Simulation summary

* GaAlIn4As2Sb4 (space group C222): DFT (PBEsol) (remark: doubtful: the cell and its end members may not have kept one structure) energy of mixing from In2AlAsSb2 and In2GaAsSb2 in the F222 structure -0.273 meV/atom